Simulation summary

[transition-state theory on optB88-vdW//r2SCAN+rVV10 (no better than guessing on published processes)] bare W(110) vs. amorphous Si3N4, NH2 and NH densities 4.3 and 4.3 nm⁻², initial uptake of MoCl5 after the inhibitor diethyl disulfide (100 Pa; a layer with a one-molecule gap in each cell wherever it stays), p_precursor = 10 Pa (remark: r2SCAN+rVV10 missed its lab check on sticking probabilities; first steps on ideal surfaces, not a film's selectivity; one patch of a glass that a learned potential made; the slab has a lower form; this approach missed its lab check on selectivity; uptake on Si3N4 may be too high; uptake on W(110) is rough): log10(R_W(110)/R_Si3N4) for uptake at 250 °C = 0.0, log10(R_W(110)/R_Si3N4) for uptake at 400 °C = 0.0, log10(R_W(110)/R_Si3N4) for uptake at 550 °C = 0.4